Calculated properties

* Al₄CuCo₃ (P4/mmm): RPA@r2SCAN heat of formation -0.4 eV/atom
* ZnPdSr₂N (P4/mmm): r2SCAN heat of formation -0.5 eV/atom
* Fr3CsPt2H4 (Amm2): MS2 heat of formation -0.2 eV/atom
* GaSb₄P₂As₃ (I4̄m2): LDA heat of formation 0.2 eV/atom
* SrNi2Cu3 (P6/mmm): PBEsol heat of formation 0.0 eV/atom
* RhW₂C (P6₃/mmc): OFR2 (remark: doubtful: it includes the strain energy of another functional's geometry) heat of formation 0.0 eV/atom
* ScSnSbTe4 (R3m): r2SCAN (remark: doubtful: it includes the strain energy of another functional's geometry) heat of formation -0.6 eV/atom
* In₃Al₃Ni₂Co₄ (I4/mmm): AM05 (remark: doubtful: it includes the strain energy of another functional's geometry) heat of formation -0.2 eV/atom
* HgAg₂GeS₃Te (Cm): SevenNet-0 (machine-learned potential) heat of formation -0.2 eV/atom
* WTiBaO₆ (P312): LDA (remark: doubtful: it includes the strain energy of another functional's geometry) heat of formation -3.1 eV/atom
* ZnCuAu₂ (P4/mmm): SOGGA heat of formation -0.1 eV/atom
* CaBiO3 (R3): PBEsol heat of formation -1.9 eV/atom
* RhPS (P2₁3): LDA heat of formation -0.9 eV/atom
* Ag₃Zr₆Ti₂Hf (Cmmm): PBEsol heat of formation -0.1 eV/atom
* ZnCdBeTe₂Se (C2): PBEsol heat of formation -0.4 eV/atom
* AgScSe₂ (P3m1): r2SCAN heat of formation -1.3 eV/atom
* MgRuO4 (Pnc2): SevenNet-0 (machine-learned potential) heat of formation -1.4 eV/atom
* NbKS₃ (R3̄): r2SCAN+D3(BJ) heat of formation -1.3 eV/atom
* PtRhHf (Imm2): AM05 heat of formation -0.8 eV/atom
* TaMo2 (Cmcm): r2SCAN+rVV10 (remark: doubtful: it includes the strain energy of another functional's geometry) heat of formation -0.2 eV/atom
* GaPt₅ (C2/m): BEEF-vdW (remark: doubtful: it includes the strain energy of another functional's geometry) heat of formation -0.2 eV/atom
* Ir₂CaO₆ (P3̄1m): MACE-MPA-0 (machine-learned potential) heat of formation -1.4 eV/atom
* Li₇Ni (Fm3̄m): SevenNet-l3i5 (machine-learned potential) heat of formation 0.1 eV/atom
* ScYB₄ (Pmmm), m/n superlattice, m = 1, n = 1: RPA@r2SCAN heat of formation -0.7 eV/atom
* CdSn₅Se₆ (C2/m): SCAN+rVV10 (remark: doubtful: it includes the strain energy of another functional's geometry) heat of formation -0.4 eV/atom
* PtSnZrTe₆ (Cm): optPBE-vdW heat of formation -0.4 eV/atom
* Ba4MgSn (P4/mmm): PBEsol heat of formation -0.3 eV/atom
* Zn₃CdSeTe₃ (Amm2): PET-OMat-S+D3(BJ) (machine-learned potential) heat of formation -0.4 eV/atom
* Pb3Ge2Si (P3m1): HSE06 (remark: doubtful: it includes the strain energy of another functional's geometry) heat of formation 0.3 eV/atom
* Fe₂SrF₆ (P3̄1m): r2SCAN+rVV10 heat of formation -2.9 eV/atom
* Na4BaBi2 (R-3m): PBEsol heat of formation -0.5 eV/atom
* VW₃ (P4/mmm): HSE06 (remark: doubtful: it includes the strain energy of another functional's geometry) heat of formation -0.1 eV/atom